Computed values

| crystal | case | functional | remark | F_restoring on Cl at t = 8.74 fs [eV/Å] | F_restoring on Cl at t = 17.74 fs [eV/Å] | F_restoring on Cl at t = 26.74 fs [eV/Å] | F_restoring on Cl at t = 37.24 fs [eV/Å] | F_restoring on Cl at t = 47.74 fs [eV/Å] | F_restoring on Cl at t = 59.74 fs [eV/Å] |
|---|---|---|---|---|---|---|---|---|---|
| OH-covered amorphous HfO2 (6.7 nm⁻²) whose OH was then replaced by Cl at 1.7 nm⁻² | recoil ejection of Cl from the surface, individual trajectory of chlorine recoiling perpendicularly outward from 2.32 Å below the slab's highest atom, initial kinetic energy 6.859 eV, 2 Cl–Hf bonds to the surface, 0 K, 1.19 nm² cell | r²SCAN molecular dynamics | a learned potential made the glass | 1.38 | 1.55 | 1.45 | 1.25 | 1.03 | 0.86 |